Calculated properties

compound & space group & theory & N(E) within ~0.4 eV of E$_{F}$ [states/eV per atom] \\
\hline
WNi3 & I4/mmm & r²SCAN+rVV10 & 0.635 \\